## aqueous species Mn(C5H7O2)(H2O)4⁺, octahedral, sextet, ligand bound by 2 carbonyl O; ligand, in any protonation state: acetylacetonate
B3LYP-D4/C-PCM with no outer waters results
O-H bond length of the most positive H: 0.971 Å
zero-point energy: 540.8 kJ/mol
coordination number of Mn: 6

## gas-phase dissociation SiMe3(NH2)⁺ → SiMe2(NH2)⁺ + CH3
ωB97M-V//ωB97X-D3(BJ) results
remark: not checked against measurements
dissociation energy at 0 K: 0.74 eV

## H-transfer step from adsorbed CH3C(CH2)CHC(CH3)CH2O to the Ru(0001) surface, CH3C(CH2)CHC(CH3)CH2O* → CH3C(CH)CHC(CH3)CH2O* + H*
harmonic transition-state theory on rev-vdW-DF2 results
remark: this method missed its lab check on barriers
log10 of the forward rate constant in s⁻¹ (200 °C): 10.5
log10 of the forward rate constant in s⁻¹ (300 °C): 11.0
log10 of the forward rate constant in s⁻¹ (400 °C): 11.4
log10 of the backward rate constant in s⁻¹ (300 °C, per site at unit coverages): 5.4

## decomposition of surface-bound NH3 to NH2* and H* on Ru/Si-terminated CsCl-type RuSi (110)
harmonic transition-state theory on rev-vdW-DF2 results
remark: this method missed its lab check on barriers
log10 of the forward rate constant in s⁻¹ (200 °C): -1.0
log10 of the forward rate constant in s⁻¹ (300 °C): 1.3
log10 of the forward rate constant in s⁻¹ (400 °C): 3.0
log10 of the backward rate constant in s⁻¹ (300 °C, per site at unit coverages): 5.1
log10 of the reaction probability per collision from the gas (300 °C): -6.0

## cyclo[C(CC)CCH(O)CHCHCH]* + * → cyclo[C(CC)CCH(O)CCHCH]* + H* over Mo(111)
RPBE//rev-vdW-DF2 results
activation barrier from the adsorbed reactant: 1.63 eV

## bare W(110), reaction Hf(OtBu)4 → Hf(OtBu)3* + OtBu* (Hf(OtBu)4 = tetrakis(tert-butoxo)hafnium) at a full inhibitor layer of acetic acid (bound by AcOH → C2H3O2* + ½ H2; 7.4 per nm²), less one molecule per cell,, 1.48 nm² cell
rev-vdW-DF2//r²SCAN+rVV10 results
remark: not checked against measurements; from a constrained structure, not a true saddle; the inhibitors move aside, over an unknown barrier
transition-state energy (relative to the separated reactants): 5.43 eV
activation barrier (from the adsorbed state): 5.94 eV
shift of the transition-state energy by the inhibitor (inhibited less uninhibited surface, each at its best site): 7.66 eV

## MoO2Cl2 + SiH(CH3)3 → MoH(O)2Cl + SiCl(CH3)3 (gas-phase ligand exchange)
transition-state theory with Eckart tunneling on r²SCAN-D4//ωB97X-D3(BJ) results
remark: not checked against measurements
log10 of the rate constant in cm³ molecule⁻¹ s⁻¹ (100 °C, high-pressure limit): -26.0
log10 of the rate constant in cm³ molecule⁻¹ s⁻¹ (200 °C, high-pressure limit): -23.7
log10 of the rate constant in cm³ molecule⁻¹ s⁻¹ (300 °C, high-pressure limit): -22.1
log10 of the rate constant in cm³ molecule⁻¹ s⁻¹ (400 °C, high-pressure limit): -21.0

## clean (100)-oriented TiN surface, reaction WCl5 → WCl4* + Cl* at a full inhibitor layer of aniline (bound by aniline → C6H6N* + ½ H2; 4.5 per nm²), less one molecule per cell,, A = 1.78 nm², P = 10 Pa
transition-state theory on optB88-vdW//r²SCAN+rVV10 results
remark: not checked against measurements; from a constrained structure, not a true saddle; the adsorbed precursor is ionized, so this holds only at about one per cell; with estimated vibrations
log10 of the net rate per site in s⁻¹, ignoring competing reactions (250 °C): 4.1
log10 of the net rate per site in s⁻¹, ignoring competing reactions (400 °C): 4.0
log10 of the net rate per site in s⁻¹, ignoring competing reactions (550 °C): 4.0

## gaseous Ru(C2H4), name: (ethylene)ruthenium
binary-encounter-Bethe (BEB) theory on Hartree-Fock orbitals with an ωB97M-V threshold results
remark: not checked against measurements; Hartree-Fock's electronic state may differ from DFT's
peak total electron-impact ionization cross section: 12.9 Å²
electron energy at the peak of the ionization cross section: 68 eV

## the reaction CH3C(O)CHC(O)CH2O* + O* → CH3C(O)CHC(O)CHO* + OH* on Cu(111)
r²SCAN+rVV10//rev-vdW-DF2 results
remark: the same calculation in rev-vdW-DF2 missed its lab check
activation barrier from the separately adsorbed reactants: 0.89 eV

## NiCl2 (10-14) surface, reaction Ni(en)* + 2 Cl* → Ni vacancy + NiCl2(en)(g) (en = ethylenediamine) at a top Ni atom (originally bonded to 5 Cl), A = 1.44 nm² per surface cell
r²SCAN+rVV10 results
remark: not checked against measurements
desorption energy of the etch product: 3.27 eV

## gaseous Si(SH)2, name: bis(sulfanyl)silicon
binary-encounter-Bethe (BEB) theory on Hartree-Fock orbitals with an ωB97M-V threshold results
remark: not checked against measurements
total electron-impact ionization cross section at 10 eV: 0.231 Å²
total electron-impact ionization cross section at 12 eV: 1.07 Å²
total electron-impact ionization cross section at 15 eV: 2.85 Å²
total electron-impact ionization cross section at 20 eV: 5.78 Å²
total electron-impact ionization cross section at 30 eV: 9.20 Å²
total electron-impact ionization cross section at 50 eV: 11.3 Å²

## hydroxylated monoclinic ZrO2(-111), with 4.5 bridging OH per nm², dicarbonyl(methylcyclopentadienyl)(nitrosyl)molybdenum adsorbed, 1.33 nm² cell
transition-state theory on rev-vdW-DF2//r²SCAN+rVV10 results
remark: not checked against measurements
Arrhenius activation energy of molecular desorption (250 °C): 0.71 eV
log10 of the rate constant of molecular desorption in s⁻¹ (150 °C): 10.5
log10 of the rate constant of molecular desorption in s⁻¹ (250 °C): 12.1

## single Hf atom on freestanding pristine monolayer 1T-SnS2, at its most stable site
r²SCAN+rVV10 results
distance from the sheet's mid-plane: 0.34 Å
Bader charge of Hf: 2.19 e
shortest Hf-S distance: 2.45 Å

## gas-phase dissociative ionization e⁻ + GaH(NMe2) → Ga(NMe2) + H⁺ + 2 e⁻
CCSD(T)//ωB97X-D3(BJ) results
remark: not checked against measurements
thermochemical threshold energy at 0 K: 14.91 eV

## AlRh [#221], chlorine atoms randomly occupying rhodium lattice sites, defect-to-lattice-site ratio 2.8:100, corresponding to 6% of the rhodium positions
LDA on PBEsol geometries results
remark: many defects may have changed form on relaxing
density of states at the Fermi level: 0.24 states/(eV atom)

## a single Ir adatom at an A step (with a square microfacet), with Al in every second site of its edge, of Ir(111)
transition-state theory on RPBE with r²SCAN+rVV10's prefactor results
remark: the same calculation in r2SCAN+rVV10 missed its lab check on barriers; the adatom is metastable, as it's lower once it enters or rearranges the surface; the added element's arrangement is assumed; the prefactor is assumed, and may be tenfold off
rate per path of descending the step by exchange (25 °C): 1e+08 s⁻¹
rate per path of descending the step by exchange (100 °C): 7.7e+08 s⁻¹
rate per path of descending the step by exchange (250 °C): 7.7e+09 s⁻¹
rate per path of descending the step by exchange (400 °C): 2.8e+10 s⁻¹

## dissociative attachment of a free electron to MnCl2 (gas phase, products MnCl⁻ and Cl)
r²SCAN-D4//ωB97X-D3(BJ) results
remark: not checked against measurements
thermochemical threshold energy at 0 K: 3.40 eV

## polar orthorhombic (Pca21) HfO2, (111) film at +2% biaxial strain
r²SCAN+rVV10 results
remark: not checked against measurements
mean static permittivity (at fixed strain): 23.1
static permittivity normal to the film (at fixed strain): 21.5
mean optical permittivity: 4.72
static permittivity along the long axis a (at fixed strain): 19.9
static permittivity along b (at fixed strain): 25.4
static permittivity along the polar axis c (at fixed strain): 24.1

## the second transition state in the aqueous cleavage of the Si-Si bond of Si(SiH3)F2-SiH3 (a cluster model of silicon) by water (helped by H3PO4), 3 further explicit waters, etchant at 1 mol/L, associative path; at this point: Si-Si breaks and 2 H transfers
ωB97M-V/SMD//B3LYP-D4 results
Si-Si Wiberg bond order (bond to the leaving group): 0.15
intrinsic atomic orbital charge on the central Si: 1.57 e
intrinsic atomic orbital charge on the leaving Si: -0.25 e

## Si(111) with a full layer of H, one on each top Si atom, etch step (*Si)GeHF2 → *SiF + GeHF(g) (GeHF leaving), A = 1.15 nm² per surface cell
ωB97M-V//r²SCAN+rVV10 results
remark: r2SCAN+rVV10 missed its lab check on barriers
activation barrier: 1.32 eV

## gas-phase reaction Zn(OEt)2 → Zn(OH)(OEt) + C2H4
transition-state theory on PBE0-D3(BJ) results
remark: not checked against measurements
log10 of the high-pressure rate constant in s⁻¹ (200 °C): -13.4
log10 of the high-pressure rate constant in s⁻¹ (300 °C): -8.6
log10 of the high-pressure rate constant in s⁻¹ (400 °C): -5.2

## gaseous LuBr3⁻, doublet, anion of: lutetium tribromide
ωB97X-D3(BJ) results
Hirshfeld charge on the Lu atom: 0.13 e
Hirshfeld charge on each Br atom: -0.38 e
Hirshfeld spin population on the Lu atom: 0.90
Hirshfeld spin population on each Br atom: 0.03

## bulk solid phase of ZrF4 [C2/c], etch reaction ZrF4(s) + 4 CH4(g) → Zr(CH3)4(g) + 4 HF(g)
HSE06-D3(BJ)//r²SCAN+rVV10 results
remark: only r2SCAN+rVV10 has a lab check's verdict
overall reaction energy per atom removed: 11.81 eV